Crystal & Space group & System & Theory & Remark & Result \\
\hline
amorphous InGaZnO$_4$ generated with a cooling rate of 270 K/ps & - & H atom (of a hydroxyl; nearest O at 0.967 and 2.45 Å; its O has Ga at 1.94 Å (which has 5 O), Zn at 2.05 Å (5 O)) at interstitial H (charge -1; as a hydroxyl; nearest metals Zn at 2.4 Å, Ga at 2.4 Å, Ga at 2.8 Å, Ga at 3.4 Å and Ga at 3.6 Å) & LAK on r²SCAN geometries & such values missed their lab check, which had only other elements; a learned potential made the glass; metals trap two of the electrons, and in HSE06 such forms are almost never as stable as charge +1; includes a lasting rearrangement of the glass & quadrupole coupling C_Q of ²H 0.299 MHz; field-gradient asymmetry η 0.05 \\
amorphous In-Ga-Zn oxide (In:Ga:Zn = 4:2:3) & - & Ga atom (neighbours O at 1.82, 1.91 and 1.95 Å; H at 1.57 Å; nearest metal Zn at 2.97 Å; 1.57 Å from the defect) at an O vacancy holding one H (charge -1; as H on metal; the missing O was bonded to 1 In, 1 Ga and 1 Zn; nearest metals Zn at 1.8 Å, In at 1.8 Å, In at 2.8 Å, In at 2.9 Å and Ga at 3.1 Å) & HSE06 ΔSCF on r²SCAN geometries & not checked against measurements; a learned potential made the glass; metals trap two of the electrons, and in HSE06 such forms are almost never as stable as charge +1; without the cell's charged background, about 0.2 eV higher per unit of positive charge & core-level Ga 2p binding-energy shift (relative to its element's mean in the defect-free film) 0.06 eV \\
[Ru(NH$_3$)$_3$(H$_2$O)$_3$]3+ in water & - & octahedral structure, 2S + 1 = 2 & B3LYP-D4/C-PCM with no outer waters & - & bond length from Ru to ammonia 2.074 Å; shortest bond length from Ru to water 2.080 Å; longest bond length from Ru to water 2.116 Å \\
the gas-phase reaction Al(C2H5)2Cp → AlH(C2H5)Cp + C2H4 & - & - & PBE0-D3(BJ) & the same calculation in ωB97M-V missed its lab check & reaction enthalpy at 298 K 131.2 kJ/mol; reaction entropy at 298 K and 1 bar 153 J/(mol K) \\
TiAl & P4/mmm & randomly placed Ti vacancies, 5.9 per 100 lattice sites, or 12% of the Ti sites & r²SCAN on PBEsol geometries & a cell changed shape, which a film might not allow & rough share of the projected density of states at the Fermi level (on Ti) 97 %; rough share of the projected density of states at the Fermi level (on Al) 3 % \\
polar orthorhombic (Pca21) HfO2 with Al on 6.25% of the cation sites and F on 3.12% of the anion sites & - & stress-free, one quasi-random Hf30Al2O62F2 cell, single domain, axis 1 the long one and 3 along the polarization as counted from fluorite & DFT-r2SCAN & not checked against measurements & elastic constant C44 80 GPa; elastic constant C55 71 GPa; elastic constant C66 116 GPa \\
clean MgO(100) slab & - & surface Mg atom (bonded to 5 O, and to F of the adsorbate; 2.2 Å below the adsorbate-free surface's top heavy atom) beside reacted F2 (split into 2 × F (on Mg)), coverage 0.71 × 10¹⁴ cm⁻² & r²SCAN+rVV10 & other products may be lower & shortest bond length Mg-O 2.05 Å; longest bond length Mg-O 2.13 Å; bond length Mg-F (to the adsorbate) 1.98 Å \\
Si dangling bond (backed by three Si) near the interface of HfO2/nitrided SiO2 on Si(001) & - & at a depth of 0.5 Å in Si, measured from interface 4 between its lower (001) face and SiO$_2$ & DFT-HSE06 & one site in one model; this method failed its lab check & transition level above valence band of Si (0/-1) 0.92 eV; transition level below conduction band of Si (0/-1) 0.20 eV; transition level above valence band of amorphous HfO2 (0/-1) 4.06 eV; transition level below conduction band of amorphous HfO2 (0/-1) 1.50 eV; transition level above valence band of amorphous SiO2 (0/-1) 4.88 eV; transition level below conduction band of amorphous SiO2 (0/-1) 2.60 eV \\
amorphous indium gallium oxide with an atomic In:Ga ratio of 1:5 & - & O atom (bonded to 3 Ga; 3.80 Å from the defect) at interstitial H (charge +1; as a hydroxyl; nearest metals Ga at 2.3 Å, Ga at 2.4 Å, Ga at 2.5 Å, Ga at 2.8 Å and Ga at 3.4 Å) & LAK on r²SCAN geometries & such values missed their lab check; a learned potential made the glass; includes a lasting rearrangement of the glass & quadrupole coupling C_Q of ¹⁷O 4.28 MHz \\
gaseous SFCl & - & name: chlorofluorosulfur & PBE0-D3(BJ)//ωB97X-D3(BJ) & this method's mean absolute error is over its lab check's limit & adiabatic electron affinity 1.87 eV \\
an isolated pair of neutral Mo and Au atoms & - & lowest electronic state found, spin-unrestricted & scalar-relativistic r²SCAN & - & expectation value of S² (2.4 Å apart) 8.79 \\
dipolar dissociation (DD) channel e⁻ + Mo(O)H → O⁻ + [MoH]⁺ + e⁻ (gas phase) & - & - & r²SCAN-D4//ωB97X-D3(BJ) & not checked against measurements & thermochemical threshold energy at 0 K 12.35 eV \\
gaseous APTES⁺ & - & doublet, cation of: (3-aminopropyl)triethoxysilane & ωB97X-D3(BJ) & - & highest Hirshfeld spin population on one O atom 0.03; Hirshfeld spin population on each CH3 group 0.00 \\
a free-standing (0001) film of 6 cation layers cut from layered hexagonal (P63/mmc) AlN & - & indexed on a 3.3 × 3.3 × 4.1 Å cell, bare & HSE06 on r²SCAN+rVV10 geometries & this method missed its lab check; the k-mesh can miss a band edge & ionisation energy (from the bulk band edge, mean of both faces) 5.46 eV \\
•Si≡O_3 centre near the polar-face 4H-SiC/SiO$_2$ interface & - & 4.6 Å into the amorphous SiO2 from interface 1, the Si face, (0001), of 4H-SiC against SiO2, total charge 0, reaction: Si• + H2O → Si-OH + H & DFT-r2SCAN & one path at one site in one model; not checked against measurements & reaction energy (final less initial state) -0.49 eV \\
the aqueous cleavage of the Si-O bond of Si(OSiH3)2F-OSiH3 (a cluster model of SiO2) by F⁻ & - & 3 further explicit waters, etchant at 1 mol/L, an alternative to the lowest path found, associative path & r²SCAN-D4/SMD//B3LYP-D4 & this method missed its lab check & Gibbs energy barrier at 25 °C (largest rise from the reactants or any minimum reached first) 61.3 kJ/mol \\
(41$\bar{5}$4) twin interface in TaN (WC type) & - & - & DFT-PBEsol & not checked against measurements; a lower structure may exist; the cut leaves faces that lie above the crystal's plain ones & work of separation 3.90 J/m² \\
amorphous 1:2:1 indium-gallium-zinc oxide & - & In atom (with a share of the trapped electrons; neighbours O at 2.14, 2.17, 2.28, 2.37 and 2.40 Å; nearest metal In at 2.81 Å; 2.97 Å from the defect) at interstitial H (charge -1; as a hydroxyl; nearest metals Zn at 2.3 Å, Zn at 2.4 Å, Ga at 2.5 Å, In at 2.7 Å and In at 3.0 Å) & r²SCAN ΔSCF & not checked against measurements; a learned potential made the glass; metals trap two of the electrons, and in HSE06 such forms are almost never as stable as charge +1; without the cell's charged background, about 0.2 eV higher per unit of positive charge & core-level In 3d binding-energy shift (relative to its element's mean in the defect-free film) -0.55 eV \\
Ti-substituted Pca2₁ Hf$_{0.5}$Zr$_{0.5}$O$_2$, 12.5% of cation sites & - & film orientation (001), 0% biaxial strain, Hf$_{14}$Zr$_{14}$Ti$_4$O$_{64}$ simulation cell, one quasi-random structure & r²SCAN+rVV10 & - & density 7.863 g/cm³; effective polar phonon frequency 287 cm-1 \\
amorphous 3:1:2 indium-gallium-zinc oxide & - & Ga atom (bonded to 4 O; 3.33 Å from the defect) at an O vacancy (charge +2; the missing O was bonded to 4 In; nearest metals In at 2.0 Å, In at 2.3 Å, In at 2.4 Å, In at 2.4 Å and Ga at 3.3 Å) & LAK on r²SCAN geometries & such values missed their lab check; a learned potential made the glass; includes a lasting rearrangement of the glass & quadrupole coupling C_Q of ⁷¹Ga 15.5 MHz \\
a-HfO$_2$ slab with 6.7 surface OH per nm² & - & reaction O-H* + Hf(OtBu)4 → O-Hf(OtBu)3* + tBuOH (Hf(OtBu)4 = tetrakis(tert-butoxo)hafnium) at a full inhibitor layer of butanethiol (bound by BuSH + OH* → C4H9S* + H2O; 3.3 per nm²), less one molecule per cell,, surface cell area 1.19 nm² & r²SCAN+rVV10 & not checked against measurements; one patch of a glass that a learned potential made & reaction energy (from the separated reactants to the adsorbed products) -1.02 eV \\
amorphous indium zinc oxide with an atomic In:Zn ratio of 1:2 & - & O atom (bonded to 2 In and 2 Zn; 3.51 Å from the defect) at an O vacancy (charge 0; the missing O was bonded to 2 In and 2 Zn; nearest metals In at 2.0 Å, Zn at 2.0 Å, Zn at 2.1 Å, In at 2.4 Å and Zn at 3.4 Å) & HSE06 on r²SCAN geometries & such values missed their lab check; a learned potential made the glass; it may ionize in a larger cell & quadrupole coupling C_Q of ¹⁷O 2.23 MHz \\
a-In-Ga-O (In:Ga = 1:2) containing an O_i defect & - & Fermi energy at the conduction band edge, ½O$_2$ reference, site relaxing to an O–O peroxide dimer in the 0 charge state, with Ga at 1.95 Å and In at 2.20 Å on one end, Ga at 2.02 Å and In at 2.17 Å on the other & DFT-r2SCAN & a learned potential made the glass; not checked against measurements, and a related check on crystals missed; a single hole may be bound too weakly; one site in one model & formation energy (charge -1) -0.66 eV \\
amorphous Ta2O5 with 4.7 OH per nm² & - & reaction Ru(tmm)(CO)3 → Ru(tmm)(CO)2* + CO (Ru(tmm)(CO)3 = tricarbonyl(trimethylenemethane)ruthenium) at a full inhibitor layer of acetylacetone (enol) (bound by Hacac + OH* → C5H7O2* + H2O; 3.1 per nm²), 1.27 nm² cell, gas at 10 Pa & transition-state theory on HSE06-D3(BJ)//r²SCAN+rVV10 & not checked against measurements; an unconfirmed saddle; one patch of a glass that a learned potential made; the slab has a lower form; with estimated vibrations & Arrhenius activation energy of the reaction from the adsorbed state (250 °C) 2.02 eV; log10 of the rate constant of the reaction from the adsorbed state in s⁻¹ (250 °C) -6.6; log10 of the reverse rate constant in s⁻¹ (250 °C) 8.0; log10 of the reaction probability per collision (250 °C) -18.2 \\